Simulation summary

r²SCAN+rVV10 predicts that C14H11NO3S in P-1 has a me* (8° from [1−10]) of 3.6 m0 and a me* (3° from [110]) of 13 m0.
r²SCAN+U gives AlVMoO6 in P42nm a mn* parallel to the (001) plane of 3.5 m0 and an electron effective mass along c of 5.9 m0.
r²SCAN+rVV10 gives As2S4Sr in P1 an electron mass 4° off the a-axis of 0.16 m0, an electron effective mass at 7° from the normal to the ab plane of 1.2 m0 and an electron effective mass m* along a direction tilted 21° from the reciprocal axis b* of 2.0 m0.
r²SCAN+U+rVV10 predicts that Br2Cl6MoTl3 in P-1 has an electron effective mass at 10° from the normal to the ab plane of 0.91 m0, an effective electron mass at 21° to the a* axis of 2.5 m0 and a me* at 21° from b of 3.3 m0.
DFT-r2SCAN predicts that NaN3 in C2/m has an electron effective mass at 2° from the normal to the ab plane of 0.50 m0, an electron mass 2° off the a-axis of 2.2 m0 and a me* along b of 2.6 m0.
r²SCAN+rVV10 gives the sodium lithium hafnium chloride NaLiHfCl6 in P-31c a mn* parallel to the (001) plane of 4.3 m0 and an electron effective mass along c of 23 m0.
r²SCAN+rVV10 gives RbNaSrCl4 in P21/m a me* along b of 0.47 m0, an effective electron mass at 2° to the a* axis of 0.48 m0 and an electron mass 2° off the c-axis of 0.49 m0.
DFT-r2SCAN gives NaBiCd2O4 in I-4m2 a mn* parallel to the (001) plane of 0.20 m0 and an electron effective mass along c of 0.69 m0.
DFT-r2SCAN gives the strontium indium rhodium oxide Sr2InRhO5 in Cmc21 a me* along b of 0.43 m0, an electron effective mass along the a axis of 1.1 m0 and an electron effective mass along c of 1.1 m0.
r²SCAN+rVV10 predicts that As2Ba3Na3P in P-62m has a mn* parallel to the (001) plane of 0.58 m0 and an electron effective mass along c of 0.25 m0.
r²SCAN+rVV10 gives the neptunium plutonium oxide NpPuO6 in P-1 a me* along [11−1] of 3.5 m0 and an electron mass 9° off the a-axis of 22 m0.
r²SCAN+U gives MnSb2O6Se in C2/c a me* along b of 0.44 m0, an electron effective mass along the a axis of 0.56 m0 and an electron effective mass perpendicular to the ab plane of 12 m0.
r²SCAN+U gives the strontium iron neptunium oxide Sr2FeNpO6 in P21/c an effective electron mass at 13° to the a* axis of 6.1 m0, a me* along b of 9.9 m0 and an electron mass 13° off the c-axis of 11 m0.
DFT-r2SCAN predicts that the cerium neptunium sulfide CeNpS3 in Pnma has an electron effective mass along c of 0.79 m0, a me* along b of 0.80 m0 and an electron effective mass along the a axis of 1.0 m0.
DFT-r2SCAN gives B2Ba2S6Zn in C2/m a me* along b of 0.31 m0, an electron mass 9° off the a-axis of 1.5 m0 and an electron effective mass at 9° from the normal to the ab plane of 2.5 m0.
r²SCAN+rVV10 predicts that the cesium lanthanum indium chloride CsLaIn2Cl6 in R3 has a mn* parallel to the (001) plane of 15 m0 and an electron effective mass along c of 26 m0.
r²SCAN+U predicts that the iron titanium oxide Fe9Ti7O24 in P1 has a me* (3° from [101]) of 49 m0.
DFT-r2SCAN gives AmTi2O6 in C2/m an electron effective mass along the a axis of 3.3 m0, a me* along b of 10 m0 and an electron effective mass perpendicular to the ab plane of 16 m0.
r²SCAN+rVV10 gives Br3H3NY in P-1 a me* (11° from [01−1]) of 1.3 m0, an electron mass 12° off the a-axis of 2.8 m0 and a me* (10° from [1−1−1]) of 7.2 m0.
DFT-r2SCAN predicts that chalcopyrite ZnGeP2 in I-42d has a mn* parallel to the (001) plane of 0.48 m0 and an electron effective mass along c of 0.32 m0.
r²SCAN+rVV10 predicts that the europium magnesium antimonide EuMg2Sb2 in P-3m1 has a mn* parallel to the (001) plane of 0.20 m0 and an electron effective mass along c of 10 m0.
r²SCAN+rVV10 gives Ag2MgSiTe4 in I-42m a mn* parallel to the (001) plane of 0.18 m0 and an electron effective mass along c of 0.21 m0.
DFT-r2SCAN gives CsAl(SO4)2 in P-3m1 a mn* parallel to the (001) plane of 0.51 m0 and an electron effective mass along c of 0.55 m0.
r²SCAN+U predicts that Cu2NbO24P6Ti3 in R3 has an electron effective mass along c of 13 m0.
DFT-r2SCAN gives CsCN7 in P212121 an electron effective mass along the a axis of 6.5 m0 and a me* along b of 8.5 m0.
r²SCAN+rVV10 gives C12H14Cl2I4N2Pb in P21/c a me* along b of 0.35 m0 and an electron effective mass along c of 0.36 m0.
r²SCAN+rVV10 gives AcBrFI in R3m a mn* parallel to the (001) plane of 0.57 m0 and an electron effective mass along c of 1.6 m0.
r²SCAN+rVV10 predicts that C5H8ClN3 in C2/m has an electron mass 3° off the c-axis of 1.9 m0, a me* along b of 6.0 m0 and an effective electron mass at 3° to the a* axis of 9.4 m0.
DFT-r2SCAN gives Y6FeSi2S14 in P3 a mn* parallel to the (001) plane of 28 m0.
DFT-r2SCAN predicts that the thallium mercury gallium fluoride TlHgGaF6 in P312 has a mn* parallel to the (001) plane of 0.74 m0 and an electron effective mass along c of 0.86 m0.
r²SCAN+rVV10 predicts that Rb2Sb2Se6U in C2/m has an electron mass 6° off the a-axis of 17 m0 and a me* along b of 34 m0.
r²SCAN+rVV10 gives the rubidium lithium vanadium sulfide RbLi2VS4 in Ama2 an electron effective mass along c of 1.8 m0, an electron effective mass along the a axis of 3.6 m0 and a me* along b of 7.3 m0.